DFT results

(110) CaFeGaO₄ surface (No. 63), top layer half a plane of Ca, then 2 O, from the bulk band edges
functional: HSE06
ionization potential (IP): 4.95 eV

MgS₂O₇ (magnesium disulfate) (No. 2), (101) surface, top layer 2 O, then SO₂, from the bulk band edges
functional: HSE06
ionization potential (IP): 10.21 eV